Simulation summary

| Crystal | System | Method | Remark | Result |
|---|---|---|---|---|
| OH-terminated a-InGaZnO4, reconstructed, then dosed with HF at 5.2 nm⁻² | recoil ejection of Zn(OH2) from the surface, Zn(OH2) given 14.45 eV along the outward surface normal as one unit, bound by 2 Zn-O and 2 Zn-F bonds, Zn 2.09 Å beneath the top atom, 1.16 nm² cell, T = 0 K, one MD run, leaving fragment counted as the kicked atoms and any ligands that stayed on them, without those that detached | r2SCAN molecular dynamics | may be off, as the trajectory didn't conserve energy well; a learned potential made the glass | force pulling the departing fragment back (at 94.3 fs) 1.75 eV/Å; force pulling the departing fragment back (at 126.86 fs) 1.89 eV/Å; force pulling the departing fragment back (at 177.81 fs) 0.85 eV/Å; force pulling the departing fragment back (at 235.62 fs) -1.71 eV/Å |
| amorphous 1:1:4 indium-gallium-zinc oxide | Zn atom (neighbours O at 1.91 and 1.93 Å; H at 1.64 Å; nearest metal Zn at 2.57 Å; 1.64 Å from the defect) at an O vacancy with one H 2.9 Å away (charge -1; as H on metal; the missing O was bonded to 4 Zn; the metals nearest to the vacant site are Zn at 1.1 Å, Zn at 1.6 Å, Zn at 2.2 Å, Zn at 3.2 Å and Zn at 3.3 Å) | HSE06 ΔSCF on r2SCAN geometries | not checked against measurements; a learned potential made the glass; metals trap two of the electrons, and in HSE06 such forms are almost never as stable as charge +1; includes a lasting rearrangement of the glass; without the cell's charged background, about 0.2 eV higher per unit of positive charge | core-level Zn 2p binding-energy shift (relative to its element's mean in the defect-free film) 0.26 eV |